Simulation summary

compound  symmetry  method  remark  formation energy [eV/atom]
Al2BaS2Se2  Cccm  r²SCAN  -  -1.64
LuHCl  R-3m  HSE06+D3(BJ)  doubtful: it includes the strain energy of another functional's geometry  -1.58
ordered Ba0.25Sr0.75CdSbBr  Pm  r²SCAN  doubtful: it includes the strain energy of another functional's geometry  -1.35
MgTiTa  P4/nmm  r²SCAN+SOC  doubtful: it includes the strain energy of another functional's geometry  0.06